Simulation summary

tetragonal Fe2Ni3Cu intermetallic in #123
functional: PET-OMat-S (machine-learned potential)
remark: without LO-TO splitting
top optical phonon: 287 cm-1

orthorhombic BaCo2Ga5 intermetallic in #71
functional: PET-OMat-S (machine-learned potential)
remark: without LO-TO splitting
top optical phonon: 311 cm-1

YSc2Te4 in C2/m
functional: GGA-PBEsol
remark: without LO-TO splitting
top optical phonon: 254 cm-1

hexagonal zirconium copper aluminum silicide Zr3CuAl3Si2 in #189
functional: PET-MAD-S 1.6 (machine-learned potential)
remark: without LO-TO splitting
top optical phonon: 340 cm-1